Compound  Case  Functional  Remark  ⁶⁷Zn NMR quadrupolar coupling parameter C_Q [MHz]  ηQ
amorphous phase of InGaZnO₄ (270 K/ps quench)  Zn atom (bonded to 3 O and 1 H; to 4 O without the defect; 1.71 Å from the defect) at an O vacancy holding one H (charge +1; as H on metal; the missing O was bonded to 2 In and 2 Zn; nearest metals Zn at 1.8 Å, Zn at 1.8 Å, In at 2.6 Å, In at 2.7 Å and Ga at 2.8 Å)  r2SCAN  such values missed their lab check; a learned potential made the glass  35.5  0.37